First-principles data

| Crystal | System | Functional | Remark | Initial-state chemical shift of the O 1s binding energy from its mean in the defect-free film [eV] | Defect-induced initial-state shift in the O 1s binding energy of the same atom [eV] |
|---|---|---|---|---|---|
| amorphous In-Ga-Zn-O (In:Ga:Zn = 2:1:1) | O atom (bonded to 3 In; 3.08 Å from the defect) at interstitial H (charge -1; as a hydroxyl; nearest metals Zn at 2.5 Å, Zn at 2.6 Å, Ga at 2.7 Å, In at 2.8 Å and Ga at 3.0 Å) | r2SCAN meta-GGA | not checked against measurements; a learned potential made the glass; the structure isn't a minimum in HSE06; metals trap two of the electrons, and in HSE06 such forms are almost never as stable as charge +1; includes a lasting rearrangement of the glass; without the cell's charged background, about 0.2 eV higher per unit of positive charge; with the core hole its sign may differ | -0.45 | -0.18 |
| amorphous InGaZnO4 of low density (5.24 g/cm³) | O atom (bonded to 1 In and 2 Ga; 3.16 Å from the defect) at an O vacancy (charge +2; the missing O was bonded to 2 Ga and 1 Zn; nearest metals Ga at 2.2 Å, Zn at 2.3 Å, Ga at 2.6 Å, Zn at 3.0 Å and Ga at 3.3 Å) | r2SCAN meta-GGA | not checked against measurements; a learned potential made the glass; the structure isn't a minimum in HSE06; includes a lasting rearrangement of the glass; without the cell's charged background, about 0.2 eV higher per unit of positive charge; with the core hole its sign may differ | 0.41 | -0.31 |
| amorphous In-Ga-Zn oxide (In:Ga:Zn = 2:1:2) | O atom (bonded to 2 In, 1 Ga and 1 Zn; 3.03 Å from the defect) at interstitial H (charge -1; as H on metal; nearest metals Ga at 1.7 Å, Ga at 1.8 Å, In at 2.7 Å, Zn at 3.0 Å and Ga at 3.3 Å) | r2SCAN meta-GGA | not checked against measurements; a learned potential made the glass; usually not the lowest form at this charge; without the cell's charged background, about 0.2 eV higher per unit of positive charge; with the core hole its sign may differ | 0.33 | -0.04 |
| amorphous In-Ga-Zn oxide (In:Ga:Zn = 1:4:1) | O atom (bonded to 1 In and 2 Ga; 3.47 Å from the defect) at an O vacancy holding two H (charge +2; as one H on metal and a hydroxyl; the missing O was bonded to 1 In and 2 Ga; nearest metals Ga at 1.6 Å, Ga at 2.0 Å, In at 2.6 Å, Ga at 3.2 Å and Ga at 3.3 Å) | r2SCAN meta-GGA | not checked against measurements; a learned potential made the glass; without the cell's charged background, about 0.2 eV higher per unit of positive charge; with the core hole its sign may differ | 0.19 | 0.05 |
| amorphous In-Ga-Zn-O (In:Ga:Zn = 1:3:2) | O atom (bonded to 3 Ga and 1 Zn; 3.11 Å from the defect) at an O vacancy holding one H (charge -1; as H on metal; the missing O was bonded to 2 Ga and 1 Zn; nearest metals Zn at 1.9 Å, Ga at 2.0 Å, Ga at 2.7 Å, Ga at 3.2 Å and In at 3.4 Å) | r2SCAN meta-GGA | not checked against measurements; a learned potential made the glass; metals trap two of the electrons, and in HSE06 such forms are almost never as stable as charge +1; without the cell's charged background, about 0.2 eV higher per unit of positive charge; with the core hole its sign may differ | 0.03 | -0.15 |
| non-crystalline In-Zn oxide of metal composition In:Zn = 1:1 | O atom (bonded to 3 In and 1 Zn; 3.84 Å from the defect) at an O vacancy holding one H (charge +1; as H on metal; the missing O was bonded to 4 In; nearest metals In at 2.1 Å, In at 2.2 Å, In at 2.8 Å, Zn at 3.2 Å and In at 3.2 Å) | r2SCAN meta-GGA | not checked against measurements; a learned potential made the glass; includes a lasting rearrangement of the glass; without the cell's charged background, about 0.2 eV higher per unit of positive charge; with the core hole its sign may differ | 0.17 | 0.11 |
| amorphous In-Ga-Zn oxide (In:Ga:Zn = 2:1:3) | O atom (bonded to 2 In and 1 Zn; 3.30 Å from the defect) at interstitial H (charge +1; as a hydroxyl; nearest metals In at 2.3 Å, Zn at 2.5 Å, In at 2.6 Å, Zn at 3.0 Å and In at 3.1 Å) | r2SCAN meta-GGA | not checked against measurements; a learned potential made the glass; without the cell's charged background, about 0.2 eV higher per unit of positive charge; with the core hole its sign may differ | -0.68 | 0.18 |
| non-crystalline In-Zn oxide of metal composition In:Zn = 5:1 | O atom (bonded to 3 In and 1 Zn; 3.20 Å from the defect) at interstitial H (charge +1; as a hydroxyl; nearest metals Zn at 2.2 Å, In at 2.5 Å, In at 2.5 Å, Zn at 2.7 Å and In at 2.8 Å) | r2SCAN meta-GGA | not checked against measurements; a learned potential made the glass; without the cell's charged background, about 0.2 eV higher per unit of positive charge; with the core hole its sign may differ | 0.29 | 0.28 |
| amorphous In-Ga-Zn-O (In:Ga:Zn = 3:1:1) | O atom (bonded to 4 In; 3.75 Å from the defect) at an O vacancy (charge 0; the missing O was bonded to 2 In and 1 Zn; nearest metals In at 2.0 Å, Zn at 2.1 Å, In at 2.6 Å, In at 2.7 Å and Ga at 3.4 Å) | r2SCAN meta-GGA | not checked against measurements; a learned potential made the glass; it may ionize in a larger cell; with the core hole its sign may differ | 0.44 | -0.09 |
| amorphous In-Ga oxide (In:Ga = 1:1) | O atom (bonded to 2 In and 2 Ga; 2.72 Å from the defect) at an O vacancy holding two H (charge 0; as two H on metals; the missing O was bonded to 1 In and 2 Ga; nearest metals Ga at 1.9 Å, Ga at 2.0 Å, In at 2.2 Å, In at 3.2 Å and Ga at 3.2 Å) | r2SCAN meta-GGA | not checked against measurements; a learned potential made the glass; with the core hole its sign may differ | 0.68 | 0.13 |
| amorphous In-Ga-Zn oxide (In:Ga:Zn = 1:2:1) | O atom (bonded to 1 In, 1 Ga and 2 Zn; 3.91 Å from the defect) at an O vacancy holding one H (charge +1; as H on metal; the missing O was bonded to 1 In, 1 Ga and 1 Zn; nearest metals Ga at 1.8 Å, In at 2.1 Å, Zn at 2.5 Å, Ga at 2.8 Å and Zn at 3.4 Å) | r2SCAN meta-GGA | not checked against measurements; a learned potential made the glass; without the cell's charged background, about 0.2 eV higher per unit of positive charge; with the core hole its sign may differ | -0.25 | 0.24 |
| amorphous In-Ga oxide (In:Ga = 2:1) | O atom (neighbours Ga at 1.91 Å (which has 4 O), Ga at 1.98 Å (5 O), In at 2.27 Å (6 O), In at 2.40 Å (3 O); 2.51 Å from the defect) at an O vacancy holding one H (charge -1; as H on metal; the missing O was bonded to 2 In and 1 Ga; nearest metals In at 1.4 Å, In at 1.9 Å, Ga at 2.2 Å, In at 3.4 Å and In at 3.4 Å) | r2SCAN meta-GGA | not checked against measurements; a learned potential made the glass; metals trap two of the electrons, and in HSE06 such forms are almost never as stable as charge +1; without the cell's charged background, about 0.2 eV higher per unit of positive charge; with the core hole its sign may differ | 0.47 | 1.10 |
| am-Ga<sub>2</sub>O<sub>3</sub> | O atom (bonded to 3 Ga; 3.28 Å from the defect) at interstitial H (charge +1; as a hydroxyl; nearest metals Ga at 2.5 Å, Ga at 2.7 Å, Ga at 2.8 Å, Ga at 2.8 Å and Ga at 2.8 Å) | r2SCAN meta-GGA | not checked against measurements; a learned potential made the glass; without the cell's charged background, about 0.2 eV higher per unit of positive charge; with the core hole its sign may differ | 0.53 | 0.16 |
| amorphous In-Ga-Zn-O (In:Ga:Zn = 2:3:1) | O atom (bonded to 3 In and 1 Ga; 1.94 Å from the defect) at interstitial H (charge -1; as a hydroxyl; nearest metals Ga at 2.3 Å, Ga at 2.4 Å, Ga at 2.5 Å, In at 2.5 Å and In at 2.8 Å) | r2SCAN meta-GGA | not checked against measurements; a learned potential made the glass; it may ionize in a larger cell; metals trap two of the electrons, and in HSE06 such forms are almost never as stable as charge +1; without the cell's charged background, about 0.2 eV higher per unit of positive charge; with the core hole its sign may differ | 0.04 | -0.29 |
| amorphous In-Ga-Zn-O (In:Ga:Zn = 10:1:1) | O atom (bonded to 3 In and 1 Zn; 3.95 Å from the defect) at interstitial H (charge +1; as a hydroxyl; nearest metals Zn at 2.2 Å, In at 2.5 Å, In at 2.6 Å, In at 2.7 Å and In at 2.9 Å) | r2SCAN meta-GGA | not checked against measurements; a learned potential made the glass; without the cell's charged background, about 0.2 eV higher per unit of positive charge; with the core hole its sign may differ | -0.23 | 0.07 |
| am-In<sub>2</sub>O<sub>3</sub> | O atom (bonded to 3 In; 3.05 Å from the defect) at an O vacancy holding one H (charge +1; as H on metal; the missing O was bonded to 3 In; nearest metals In at 2.0 Å, In at 2.2 Å, In at 2.5 Å, In at 3.2 Å and In at 3.7 Å) | r2SCAN meta-GGA | not checked against measurements; a learned potential made the glass; without the cell's charged background, about 0.2 eV higher per unit of positive charge; with the core hole its sign may differ | 0.15 | 0.11 |